1. single W adatom on the Cu(100) surface whose outermost layer is one-quarter Ag: transition-state theory on PBEsol with r2SCAN+rVV10's prefactor (remark: not checked against measurements; the adatom is metastable, as it's lower once it enters or rearranges the surface; the added element's arrangement is assumed) surface-diffusion hop rate per path, lowest-barrier direction, 25 °C 0.19 s⁻¹, surface-diffusion hop rate per path, lowest-barrier direction, 100 °C 87 s⁻¹, surface-diffusion hop rate per path, lowest-barrier direction, 250 °C 94000 s⁻¹, surface-diffusion hop rate per path, lowest-barrier direction, 400 °C 4.5e+06 s⁻¹
2. isolated tungsten adatom on the (110) surface of molybdenum subjected to 1.5% tensile biaxial strain: transition-state theory on r2SCAN+rVV10 (remark: not checked against measurements) surface-diffusion hop rate per path, lowest-barrier direction, 25 °C 0.81 s⁻¹, surface-diffusion hop rate per path, lowest-barrier direction, 100 °C 240 s⁻¹, surface-diffusion hop rate per path, lowest-barrier direction, 250 °C 150000 s⁻¹, surface-diffusion hop rate per path, lowest-barrier direction, 400 °C 5.5e+06 s⁻¹
3. Mg/1T-SnS2 monolayer (single adatom): transition-state theory on r2SCAN+rVV10 (remark: this method missed its lab check on barriers) surface-diffusion hop rate per path, lowest-barrier direction, 25 °C 0.27 s⁻¹, surface-diffusion hop rate per path, lowest-barrier direction, 100 °C 130 s⁻¹, surface-diffusion hop rate per path, lowest-barrier direction, 250 °C 160000 s⁻¹, surface-diffusion hop rate per path, lowest-barrier direction, 400 °C 8.3e+06 s⁻¹
4. isolated aluminum adatom on the (0001) surface of cobalt subjected to 3% tensile biaxial strain: transition-state theory on RPBE (remark: not checked against measurements; only a scale, as the barrier is under 3 kT) surface-diffusion hop rate per path, lowest-barrier direction, 25 °C 5.6e+11 s⁻¹, surface-diffusion hop rate per path, lowest-barrier direction, 100 °C 7.4e+11 s⁻¹, surface-diffusion hop rate per path, lowest-barrier direction, 250 °C 1e+12 s⁻¹, surface-diffusion hop rate per path, lowest-barrier direction, 400 °C 1.2e+12 s⁻¹
5. a single V adatom on Rh(100): transition-state theory on PBEsol with r2SCAN+rVV10's prefactor (remark: the same calculation in r2SCAN+rVV10 missed its lab check on barriers) surface-diffusion hop rate per path, lowest-barrier direction, 25 °C 0.0033 s⁻¹, surface-diffusion hop rate per path, lowest-barrier direction, 100 °C 3.7 s⁻¹, surface-diffusion hop rate per path, lowest-barrier direction, 250 °C 11000 s⁻¹, surface-diffusion hop rate per path, lowest-barrier direction, 400 °C 910000 s⁻¹
6. single In atom adsorbed on bare Ge(100) in the p(2×2) asymmetric-dimer reconstruction: transition-state theory on PBEsol with r2SCAN+rVV10's prefactor (remark: the same calculation in r2SCAN+rVV10 missed its lab check on barriers; the search for paths was incomplete; the prefactor is assumed, and may be tenfold off; only a scale, as the barrier is under 3 kT) surface-diffusion hop rate per path, lowest-barrier direction, 400 °C 1.4e+11 s⁻¹
7. a single Co adatom on Pt(111) with a quarter monolayer of C: transition-state theory on PBEsol with r2SCAN+rVV10's prefactor (remark: not checked against measurements; the added element's arrangement is assumed) surface-diffusion hop rate per path, lowest-barrier direction, 25 °C 0.014 s⁻¹, surface-diffusion hop rate per path, lowest-barrier direction, 100 °C 11 s⁻¹, surface-diffusion hop rate per path, lowest-barrier direction, 250 °C 22000 s⁻¹, surface-diffusion hop rate per path, lowest-barrier direction, 400 °C 1.5e+06 s⁻¹
8. a single W adatom on Ru(0001) with Ti in a quarter of its top layer: transition-state theory on PBEsol with r2SCAN+rVV10's prefactor (remark: not checked against measurements; the added element's arrangement is assumed) surface-diffusion hop rate per path, lowest-barrier direction, 25 °C 4.2e-18 s⁻¹, surface-diffusion hop rate per path, lowest-barrier direction, 100 °C 4.3e-12 s⁻¹, surface-diffusion hop rate per path, lowest-barrier direction, 250 °C 3e-05 s⁻¹, surface-diffusion hop rate per path, lowest-barrier direction, 400 °C 0.19 s⁻¹